With r2SCAN+D3(BJ)+SOC, we obtain for Ta substituting for Ca in CaCuO2 [P4/mmm] (1 in 8) a density of states within about 0.4 eV of the Fermi energy of 0.194 states/eV per atom.
Calculations on a Bi dopant on a Te site in ordered HfSe1.5Te0.5 [C2/m] (1/4 substitution) with MVS yield a density of states within about 0.4 eV of the Fermi energy of 0.136 states/eV per atom.
With r²SCAN, we obtain for a neutral Ir antisite on the Zn site in B2 Ir5 Mg2 Zn1 [P4/mbm] (cell size N_atoms = 40) a density of states within about 0.4 eV of the Fermi energy of 0.375 states/eV per atom.
With r²SCAN, we obtain for a Pb dopant on an Al site (5-fold site) in Al3 Ba2 Ge4 Mg1 [C222] (1/9 substitution) a density of states within about 0.4 eV of the Fermi energy of 0.285 states/eV per atom.
Calculations on a Bi dopant on a Sn site in Ag4 Se5 Sn2 [C2/m] (1/6 substitution) with LDA yield a density of states within about 0.4 eV of the Fermi energy of 0.419 states/eV per atom.
With r²SCAN, we obtain for Pt substituting for Ag (site 2 of 2) in LaAg4In8 [C2/m] (12.5% Pt) a density of states within about 0.4 eV of the Fermi energy of 0.342 states/eV per atom.
Calculations on In3Se4 [R-3m] with LDA yield a density of states within about 0.4 eV of the Fermi energy of 0.183 states/eV per atom.
With rMS-RPBEl, we obtain for a Ti dopant on a Cr site (next to 8 Cr) in Cr4 V3 [R-3] (1/16 substitution) a density of states within about 0.4 eV of the Fermi energy of 1.045 states/eV per atom.